r²SCAN run on TaMo (No. 65), (110) surface finished: workfunction = 4.25 eV
HSE06 run on Sr2TeS (No. 123) finished: calculated direct gap E_g^dir = 2.72 eV
r2SCAN, against HSE06's band edges run on Bi12SnO20 (No. 197), gallium-for-tin substitution finished: donor CTL below the CB minimum = 3.20 eV, acceptor charge transition level referenced to the VBM = 0.44 eV, energy separation between the deepest defect level and the nearest band edge = 0.44 eV, defect emission peak energy = 2.30 eV, classical capture barrier = 1.73 eV
r²SCAN run on Mn5Al (No. 65) finished: formation enthalpy = -0.10 eV/atom
r2SCAN+rVV10 run on MoSI (No. 216), neutral molybdenum-site vacancy, at the Mo-rich extreme finished: E_form = 2.18 eV
r²SCAN run on V3PdCu (No. 107), (001) surface (remark: on the Cu side of (001), next to Cu and V) finished: adsorption energy ΔE_ads of H2O dissociated into neighboring fragments, calculated with r2SCAN = -1.59 eV
r²SCAN run on Ca2Pt4Zn3 (Cmce) finished: bulk modulus B_0 = 121 GPa
r2SCAN+rVV10, against HSE06's band edges run on V2O5 (No. 12), niobium-for-vanadium substitution finished: donor CTL below the CB minimum = 2.42 eV, energy separation between the deepest defect level and the nearest band edge = 0.72 eV
HSE06 run on Al10Si2O19 (Cmc21) finished: net spin moment = 0.00 Bohr magnetons per atom
r2SCAN+U run on Y2Mo3O12 (No. 32), (001) surface finished: adsorption energy of atomic hydrogen on a surface anion = 0.13 eV
r²SCAN run on Zr3GeO8 (No. 121) finished: ρ_calc = 5.96 g/cc, energy of cohesion = 6.89 eV/atom
HSE06 run on Cu2MoO4 (No. 70) finished: calculated direct gap E_g^dir = 2.29 eV, calculated band gap including spin-orbit coupling = 2.28 eV
r2SCAN+rVV10 run on RbSn3Te4 (Cmmm), (201) surface finished: workfunction = 3.83 eV
r2SCAN+rVV10 run on MgHgSe2 (No. 122) finished: E_b (hydrogenic donor) = 12.9 meV, effective donor Bohr radius a_D = 44.3 Å, ε_static (point-charge screening) = 12.7
PBEsol run on Sr2PdSn6 (No. 64), (203) surface finished: workfunction = 3.62 eV
r²SCAN run on MnNiAs (No. 62) finished: calculated bandgap = 0.00 eV
rev-vdW-DF2 run on MoSi15F64 (No. 215) finished: formation enthalpy = -3.13 eV/atom
r²SCAN run on Cu2P7 (No. 12), (11-3) surface (remark: perhaps lowered by a distortion) finished: surface formation energy = 0.71 J m-2
r2SCAN+rVV10 run on HgCdAsI (No. 51), (001) surface finished: VBM depth below vacuum = 5.63 eV
r2SCAN+U run on Ni5ZrO4(BO3)2 (Pnma) finished: mean atomic volume = 9.8 Å³ per atom
r²SCAN run on ZrMn6Si6 (No. 191) finished: E_form of the lowest-energy stoichiometric antisite pair = 2.23 eV
r²SCAN run on RbSm2CuSe4 (Cmcm), (130) surface finished: surface formation energy = 0.40 J m-2
DD-r2SCANH run on PrTa3O9 (No. 11) (remark: 4f levels left out) finished: calculated bandgap = 5.47 eV
r²SCAN run on Nb3AuZn (No. 198) finished: net spin moment = 0.00 Bohr magnetons per atom